{"formula": "SnPb2S2Te", "sg": "P-3m1, no. 164", "case": "(10-10) face, 11.1-Å-thick slab", "xc": "PET-OMat-S (machine-learned potential)", "remark": "doubtful: the cell's symmetry or starting geometry may have kept it from a lower structure", "specific surface energy [J/m^2]": 0.26}
{"formula": "GaPd2SrSi", "sg": "P4/nmm, no. 129", "xc": "HSE03", "D(E) averaged from about 0.2 eV below to about 0.2 eV above E_F [states/eV per atom]": 0.523}
{"formula": "Sr3GeO", "sg": "Imma, no. 74", "xc": "PBEsol", "calculated HOMO-LUMO gap [eV]": 0.087}
{"formula": "RuLa5Se4", "sg": "I4/m, no. 87", "xc": "PET-OMAD-S (machine-learned potential)", "lowest zone-centre optic mode frequency (negative when imaginary) [cm-1]": 33.02}
{"formula": "In3AuSr", "sg": "Fmm2, no. 42", "xc": "PET-OMAD-S (machine-learned potential)", "mean atomic volume [A^3/atom]": 25.7}
{"formula": "PtIrBaO6", "sg": "P312, no. 149", "case": "(11-20) face, 10.6-Å-thick slab", "xc": "HSE06", "mean nearest-neighbour (NN) spacing [Å]": 1.961, "slab thickness between the outermost nuclei [Å]": 10.83, "shortest nearest-neighbor distance [Å]": 1.706}
{"formula": "orthorhombic MnNiGe", "sg": "Pnma", "case": "(010) surface, 7.3 Å film", "xc": "N12", "spin polarization near E_F [%]": -36.14, "largest local spin magnetic moment μ_spin [Bohr magnetons]": 3.588}
{"formula": "β-SeO2", "case": "Cr dopant on a Se site (Cr_Se) (site 2 of 2), 1/8 substitution", "xc": "rVV10", "calculated width of the largest electronic gap close to E_F [eV]": 1.217, "calculated HOMO-LUMO gap [eV]": 1.217}
{"formula": "InAu2Zr3", "sg": "P4/mmm, no. 123", "case": "W dopant on a Zr site (W_Zr) (next to 4 Au, 4 In and 4 Zr), 1/12 substitution", "xc": "optB88-vdW", "remark": "doubtful: it includes the strain energy of another functional's geometry", "substitutional energy [eV]": 2.27}
{"formula": "MgY3Pd2CuAl2", "sg": "Amm2", "case": "(010) surface, 12.3 Å film", "xc": "PBEsol", "specific surface energy [J/m^2]": 1.56}
{"formula": "ZnPt2Fe", "sg": "P4/mmm, no. 123", "case": "(110) face, 9.8-Å-thick slab", "xc": "PBEsol", "vacuum work function [eV]": 4.95}
{"formula": "Sc6SbSe5", "sg": "C2/m, no. 12", "xc": "LDA", "D(E) averaged from about 0.4 eV below to about 0.4 eV above E_F [states/eV per atom]": 0.590}
{"formula": "HfZrGa6", "sg": "P4/mmm", "case": "Sn substituting for Ga (next to 8 Ga and 4 Hf), 1 in 24", "xc": "BEEF-vdW", "remark": "doubtful: it includes the strain energy of another functional's geometry", "substitutional energy [eV]": 1.04}
{"formula": "ZnMn2V", "sg": "P4/mmm, no. 123", "case": "neutral antisite vanadium on the Zn sublattice, 32-atom simulation cell", "xc": "r2SCAN", "remark": "doubtful: the result may have an error that comes from the set-up or the analysis", "average displacement of first-nearest-neighbor atoms away from the defect site [Å]": -0.012}
{"formula": "TiAuZnGa", "sg": "Pmmm", "case": "neutral Ga-on-Au antisite, 32-atom cell, from the pure elements", "xc": "HSE06", "remark": "doubtful: it includes the strain energy of another functional's geometry", "defect formation energy [eV]": -0.44}
{"formula": "Cu3AsS4", "sg": "P-43m, no. 215", "case": "Ta dopant on an As site (Ta_As), 1/4 substitution", "xc": "mBEEF", "remark": "doubtful: it includes the strain energy of another functional's geometry", "substitutional energy [eV]": -2.76}
{"formula": "SrMgAg", "case": "(100) film, about 8 Å thick (on the ordered crystal's own axes), with Pt for the outermost Ag", "xc": "HSE06", "remark": "doubtful", "D(E) averaged from about 0.2 eV below to about 0.2 eV above E_F [states/eV per atom]": 0.443}
{"formula": "W2Mo4C5Si", "sg": "P3m1", "case": "neutral W-on-Mo antisite (site 4 of 4), 48-atom cell, from the pure elements", "xc": "r2SCAN", "defect formation energy [eV]": -0.04}
{"formula": "SrCaAg2", "case": "(110) film, about 11 Å thick", "xc": "HSE06", "vacuum work function [eV]": 2.61}
{"formula": "PbSnSr4S6", "sg": "C2, no. 5", "xc": "SCAN+rVV10", "median optical transition energy [eV]": 4.808}
{"formula": "ZnCdMgS3", "sg": "P63mc, no. 186", "case": "(10-10) face, 3.4-Å-thick slab", "xc": "HSE03", "EA [eV]": 3.32}
{"formula": "hexagonal diamond Si", "sg": "P63/mmc, no. 194", "case": "(10-11) face, slab thickness 10.3 Å, H-passivated", "xc": "r2SCAN", "ionization potential (IP) [eV]": 4.75}
{"formula": "InZnMg", "case": "thin film exposing the (11-20) face, thickness ≈ 9 Å, Al substituted for the outermost In", "xc": "HSE12+SOC", "D(E) averaged from about 0.2 eV below to about 0.2 eV above E_F [states/eV per atom]": 0.378}
{"formula": "VNbB2", "sg": "Pm, no. 6", "xc": "revTPSS", "remark": "doubtful: it includes the strain energy of another functional's geometry", "alloy formation enthalpy from the Cmcm parent compounds NbB and VB [meV per atom]": 54.42}